Simulation summary

| Compound | Space group | Case | Functional | Median mean free path (MFP) of heat-conducting phonons [nm] | Median group velocity of heat-carrying phonons [km/s] | Thermal-conductivity-weighted median phonon lifetime [ps] |
|---|---|---|---|---|---|---|
| Ca5Al6O14 | Cmc21 | at 600 K | r2SCAN | 11 | 3.7 | 2.4 |
| MnSc2S4 | C2/m | at 600 K | r2SCAN | 7.4 | 3.1 | 2.2 |